Simulation summary

r2SCAN predicts that ReC (space group P-6m2) has a calculated VBM–CBM gap of 0.00 eV.

r2SCAN gives Cu<sub>3</sub>VO<sub>6</sub> (space group P2<sub>1</sub>/c) a magnetic moment of 0.00 μB per atom.

r2SCAN gives Hf2Mo2N (space group P4/mmm) an atomic volume of 15.0 Å^3/atom.

r2SCAN gives In3WO6 (space group P2/m) an atomic volume of 16.1 Å^3/atom.

r2SCAN gives LuCo<sub>2</sub>Tl (space group Pmma) a calculated VBM–CBM gap of 0.00 eV.

r2SCAN predicts that Y<sub>4</sub>B<sub>3</sub> (space group Cmcm) has a formation energy per atom of -0.34 eV atom⁻¹.

r2SCAN predicts that TiNb2Fe6Sn3 (space group Immm) has an atomic volume of 14.8 Å^3/atom.

r2SCAN+rVV10 gives In<sub>8</sub>SbAs<sub>7</sub> (space group F-43m) an atomic volume of 28.9 Å^3/atom.

r2SCAN+rVV10 gives Mg<sub>4</sub>Si<sub>2</sub>O<sub>7</sub>(OH)<sub>2</sub> (space group Imm2) a magnetic moment of 0.00 μB per atom.

r2SCAN predicts that VPO5 (space group P-1) has a shear modulus G of 49 GPa and a Young modulus of 115 GPa.

r2SCAN gives InThMo<sub>2</sub>N<sub>5</sub> (space group P3) a ρ<sub>calc</sub> of 8.52 g/cm3, an E<sub>hull</sub> (compound itself excluded from the hull) of 129 meV atom⁻¹, a cohesive energy per atom of 5.58 eV atom⁻¹ and a DOS at E<sub>F</sub> of 0.17 per eV per atom.

When TbH3 (hexagonal, P-3c1) is measured, the density is 6.81 g/cm³. r2SCAN predicts that TbH<sub>3</sub> (space group Pm-3n) has a ρ<sub>calc</sub> of 7.52 g/cm3 and an E<sub>hull</sub> (compound itself excluded from the hull) of 45 meV atom⁻¹.